| formula | space group | case | functional | remark | result |
|---|---|---|---|---|---|
| reaction Ru(dmbd)(CO)3* + O* → Ru(CH3C(CH)C(CH2)CH3)(CO)3* + OH* on Ru(0001) precovered with 5.0 O per nm² | - | 1.59 nm² cell, dmbd: 2,3-dimethylbutadiene | harmonic transition-state theory on RPBE//rev-vdW-DF2 | may be too fast, as any rise to the separated fragments isn't counted | log10 of the forward rate coefficient in s⁻¹ per surface site at 200 °C, for unit coverages of the reactants -0.8; log10 of the forward rate coefficient in s⁻¹ per surface site at 300 °C, for unit coverages of the reactants 1.7; log10 of the forward rate coefficient in s⁻¹ per surface site at 400 °C, for unit coverages of the reactants 3.5 |
| reaction TaCp(CO)4* → TaCp(CO)3* + CO* on Al-terminated Al3Ta(110) | - | - | harmonic transition-state theory on RPBE//rev-vdW-DF2 | - | log10 of the reverse rate constant in s⁻¹ at 300 °C, per site at unit coverages -0.4; reactive sticking coefficient at 300 °C (log10) -19.1 |
| niobium substituted on the zirconium site at the 180° domain wall on (010) in ferroelectric Pca2_1 ZrO2 | - | opposite tetragonal-mode signs in the two domains, no polar-layer offset (locally Pbca), q = +1, defect at nonpolar parent coordinates (0, 0, 0), 54 Å² of DW per defect | HSE06 on r2SCAN+rVV10 geometries | not checked against measurements; uncorrected for its images' field, which can attract the wall | binding energy of the defect to the domain wall, positive for attraction -0.008 eV; magnitude of ΔE between the domains on either side of the wall 0.001 eV |
| gas-phase reaction TaCl3(OH)2 → TaCl2(OH)2 + Cl | - | - | r2SCAN-D4//PBE0-D3(BJ) | - | ΔH_diss(298 K) of the bond 404.2 kJ mol⁻¹ |
| gas-phase dissociative electron attachment e⁻ + Rh(iPr-amd)(CO)2 → Rh(CO)2⁻ + iPr-amd | - | iPr-amd: N,N'-diisopropylacetamidinato | PBE0-D3(BJ)//ωB97X-D3(BJ) | not checked against measurements | 0 K thermochemical limit for the reaction 1.88 eV |
| TiSi2 | Fddd | W migration by the vacancy mechanism, on Ti's site, paired with a vacancy of Ti, axes a < b < c | RPBE on r2SCAN geometries | not checked against measurements | solute–vacancy binding energy (positive = attractive) 0.11 eV |
| Ga-Zn-O in the amorphous phase (Ga:Zn at. ratio 1:1) | - | O atom (bonded to 3 Ga at 1.84 to 1.89 Å), quenched sample no. 2, free of defects | r2SCAN | such values missed their lab check; a learned potential made the glass | C_Q (e²qQ/h) of ¹⁷O 6.12 MHz; η (EFG) 0.15 |
| Pca2₁ ZrO2 with 3.12% Sr on cation sites, compensated by vacancies on 1.56% of O sites | - | (111) film with εxx = εyy = -2% in the film plane, one Zr31SrO63 SQS supercell, homogeneous reversal, former spacer layers carrying the polarization afterwards and former polar layers acting as spacers | r2SCAN | the same calculation in r2SCAN+rVV10 missed its lab check; real films switch at far lower fields | intrinsic switching field from the maximum slope of the energy path, forward 6.4 MV/cm; intrinsic coercive field from max. dE/dP along the path, backward switching 3.5 MV/cm |
| O vacancy in amorphous In–Ga–O with a cation ratio In:Ga of 1:5 | - | realization no. 3 of the 180-atom cell, electron chemical potential at the CBM, atomic reference ½O2 | HSE06 (relaxed in HSE06) | a learned potential made the glass; not checked against measurements | ΔEf of the most stable configuration among the sites, q = +2 2.64 eV; ΔEf of the most stable configuration among the sites, q = 0 2.76 eV |
| Si-doped InP (F-43m, 6.1×10²⁰ cm⁻³, 3.12% of In sites substituted) | - | neutral dopants in a periodic supercell, lattice constants fixed at the undoped r2SCAN+rVV10 values, without SOC | TASK on r2SCAN geometries | not checked against measurements; the sampled k-points may miss some valleys | EF relative to the CB edge (undoped host, equal number of excess electrons, jellium countercharge) 0.738 eV |
| the gas-phase dissociative electron attachment e⁻ + Ti(NCO)(OMe)3 → Ti(NCO)(OMe)2 + OCH3⁻ | - | - | r2SCAN-D4//ωB97X-D3(BJ) | not checked against measurements | 0 K thermochemical limit for the reaction 2.73 eV |
| anatase-phase TiO2 in which 2 Sc and 2 Sb replace Ti atoms in a cell of 8 formula units | - | lowest in energy of the arrangements tried, cell shape and volume relaxed, space group P2221, parent anatase cell axes with a ≤ b | PBEsol | the same calculation in PBEsol on the r2SCAN+rVV10 structure missed its lab check | ε∞,aa 5.18; high-frequency dielectric constant along b 5.18; electronic (ion-clamped) permittivity along c 5.13 |
| hydroxylated m-ZrO2(-111) with 4.5 bridging OH/nm² | - | reaction O-H* + HfCl4 → O-HfCl3* + HCl at a full inhibitor layer of aniline (bound by aniline + OH* → C6H6N* + H2O; 2.3 per nm²), less one molecule per cell,, 10 Pa gas pressure, 1.33 nm² cell | transition-state theory on optB88-vdW//r2SCAN+rVV10 | not checked against measurements; from a constrained structure, not a true saddle; the separated products may be too high; the true top may be higher; with estimated vibrations | log₁₀ of the net reaction rate per surface site (s⁻¹) at 150 °C, side reactions ignored 3.1; log₁₀ of the net reaction rate per surface site (s⁻¹) at 250 °C, side reactions ignored 4.1; log₁₀ of the net reaction rate per surface site (s⁻¹) at 350 °C, side reactions ignored 4.1 |
| diamond cubic elemental silicon | - | complex formed by gallium at a substitutional site and gallium at a substitutional site, charge -1, spin 1/2, about D3d symmetry, nucleus: Si with 3 Si at 2.34 to 2.36 Å and 1 Ga at 2.38 Å, 2.38 Å from the atom with the most spin, mean of 6 alike | r2SCAN on HSE06 geometries | the isotropic part lacks core polarization | ²⁹Si a_iso -8.94 MHz; A_dip(²⁹Si) (A∥ = A_iso + 2A_dip) -2.83 MHz |
| amorphous mixed oxide of indium, gallium and zinc in the atomic proportions 5:1:3 | - | In atom (with a share of the trapped electrons; neighbours O at 2.14, 2.18 and 2.20 Å; nearest metal In at 2.84 Å; 4.04 Å from the defect) at interstitial H (charge -1; as a hydroxyl; nearest metals Zn at 2.5 Å, Zn at 2.6 Å, Zn at 2.6 Å, In at 2.9 Å and In at 2.9 Å) | r2SCAN ΔSCF | not checked against measurements; a learned potential made the glass; metals trap two of the electrons, and in HSE06 such forms are almost never as stable as charge +1; includes a lasting rearrangement of the glass; without the cell's charged background, about 0.2 eV higher per unit of positive charge | In 3d core-level binding energy shift relative to the In average in the defect-free film 0.02 eV |
| aqueous complex formation ([Zr(OH)2(H2O)6]^2+ + C4H6O6 = [Zr(C4H4O6)(H2O)6]^2+ + 2 H2O) | - | ligand, in any protonation state: L-tartrate | r2SCAN-D4/SMD//B3LYP-D4 with no outer waters | not checked against measurements, and ωB97M-V/SMD's mean absolute error on binding constants is 8.1 log units | log10 equilibrium constant (25 °C) 7.9 |